DFT results

Nd(CO₃)₂ [C2/c], (101) surface by r²SCAN → γ_surf 0.34 J/m²
HfW4C5 [R-3m], (01-12) surface by r²SCAN → γ_surf 3.06 J/m²
Th₄AuAs₃ [Cmcm], (010) surface by r2SCAN+rVV10 → γ_surf 1.07 J/m²
BaCdSnTe4 [Ama2], (111) surface by r2SCAN+rVV10 → γ_surf 0.42 J/m²